[LAK on r2SCAN geometries] amorphous InGaZnO4 (cooled at 270 K/ps), Zn atom (bonded to 4 O at 1.93 to 2.12 Å), defect-free, quenched sample 1 (remark: such values missed their lab check; a learned potential made the glass): quadrupole coupling C_Q of ⁶⁷Zn = 21.7 MHz